Calculated properties

- monoclinic La2S4Y3 in C2/m, no. 12: DFT-r2SCAN imaginary part of the dielectric constant due to interband transitions at 0.5 eV 56, imaginary part of the dielectric constant due to interband transitions at 0.75 eV 32, imaginary part of the dielectric constant due to interband transitions at 1 eV 27, imaginary part of the dielectric constant due to interband transitions at 1.25 eV 19, imaginary part of the dielectric constant due to interband transitions at 1.5 eV 14, imaginary part of the dielectric constant due to interband transitions at 2 eV 5.7
- monoclinic Ge3RhSc2 in Cm, no. 8: DFT-r2SCAN imaginary part of the dielectric constant due to interband transitions at 3 eV 16, imaginary part of the dielectric constant due to interband transitions at 5 eV 9.7
- orthorhombic AuGaZnZr in Pmmm, no. 47: DFT-r2SCAN imaginary part of the dielectric constant due to interband transitions at 0.5 eV 43, imaginary part of the dielectric constant due to interband transitions at 0.75 eV 32, imaginary part of the dielectric constant due to interband transitions at 1 eV 25, imaginary part of the dielectric constant due to interband transitions at 1.25 eV 19, imaginary part of the dielectric constant due to interband transitions at 1.5 eV 17, imaginary part of the dielectric constant due to interband transitions at 2 eV 14
- orthorhombic GaKSnTe3 in Cmcm, no. 63: r²SCAN+rVV10 imaginary part of the dielectric constant due to interband transitions at 3 eV 11, imaginary part of the dielectric constant due to interband transitions at 5 eV 9.0